First-principles data

formula, symmetry, method, formation energy from the elements [eV atom⁻¹], experiment
Ce2UO6 (cerium uranium oxide), "P-3m1, no. 164", r2SCAN+U, -3.77, -
BaNpTcO6 (barium neptunium technetium oxide), "P312, no. 149", r²SCAN, -2.69, -
Ru-Nb-Sn compound Ru2NbSn, "I4/mmm, no. 139", r²SCAN, -0.31, -
Mg-Ta-Rh compound Mg3TaRh4, "Pmmm, no. 47", r²SCAN, -0.63, -
Ba2ScNpS6 (barium scandium neptunium sulfide), "P21/c, no. 14", r2SCAN+rVV10, -2.12, -
Au-Bi compound Au2Bi3, "P63/mmc, no. 194", r2SCAN+rVV10, 0.03, -
C15 NpRu2, -, r²SCAN, -0.22, -
Hf8C3N2, "C2/m, no. 12", r²SCAN, -1.15, -
V-Pd-Ag compound VPd12Ag3, "P4/mmm, no. 123", r²SCAN, -0.10, -
BaEu(OH)2Cl2, P3m1, r²SCAN, -2.30, -
Ce5ThN6 (cerium thorium nitride), "C2/m, no. 12", r²SCAN, -1.72, -
CaCuGaGe2 (calcium copper gallium germanide), "I-4m2, no. 119", r²SCAN, -0.33, -
CsNaAgCl3 (cesium sodium silver chloride), "P21/m, no. 11", r2SCAN+rVV10, -1.68, -
Ti-Ta-V-Ir compound TiTaVIr, "F-43m, no. 216", r²SCAN, -0.56, -
ReO3-type ScF3, -, r²SCAN, -4.26, formation enthalpy -389.4 kcal/mol (298 K)
Fr2ScTe3, Cmcm, r2SCAN+rVV10, -1.27, -
Ca2Te2O7, "Cm, no. 8", r²SCAN, -1.98, -
C15H26O3S, "P1, no. 1", r2SCAN+rVV10, -0.24, -
Sc3Cu4Ge2 (scandium copper germanide), "P-62m, no. 189", r²SCAN, -0.56, -
SnSbS2Cl, "P21/m, no. 11", r2SCAN+rVV10, -0.57, -
La3Pd4Zn4, Immm, r²SCAN, -0.72, -
Ba-Pt-Cu-Ga compound Ba2Pt4CuGa3, "P-4m2, no. 115", r²SCAN, -0.77, -
BaScReO6 (barium scandium rhenium oxide), "P312, no. 149", r²SCAN, -2.73, -
NpSeBr, "Pmmn, no. 59", r2SCAN+rVV10, -1.85, -
Ca-Fe-Ir-Ga compound Ca2FeIr3Ga4, "P-4m2, no. 115", r²SCAN, -0.54, -
Fr5H3I2, "C2/m, no. 12", r2SCAN+rVV10, -0.80, -
AgV2(PO4)(P2O7), "C2/c, no. 15", r2SCAN+U, -2.36, -
Fe-Al compound Fe4Al11, "P-1, no. 2", r²SCAN, -0.21, -
SbOF, P21/m, r2SCAN+rVV10, -1.92, -
Ta-Rh-Sn compound Ta6RhSn, "Pm-3, no. 200", r²SCAN, -0.16, -
La-Co-Sn compound La2Co2Sn, "C2/c, no. 15", r²SCAN, -0.29, -
C8H6BrIN2O3, P-1, r2SCAN+rVV10, -0.12, -